reaction IrF6* + Si* → IrF5* + SiF* on the Ir(211) surface | rev-vdW-DF2 | stretched Ir-F bond length in the TS geometry (bond breaking): 2.37 angstrom | transition-state F–Si distance for the bond being formed: 2.42 angstrom | ν‡ (magnitude of the imaginary frequency, fixed slab): 194 1/cm | net QTAIM charge on the adsorbate in the transition state: -0.44 e | zero-point energy correction to the forward activation energy: -0.04 eV